DFT results

crystal & symmetry & method & result \\
\hline
NbRuPt & Cmcm & r2SCAN & real part of the dielectric function at 633 nm 0.35; ε$_{2}$ at 633 nm 36 \\
K$_{2}$AcNpTe$_{4}$ & P2/m & r²SCAN+rVV10 & m$_{e}$* 0.76 mₑ \\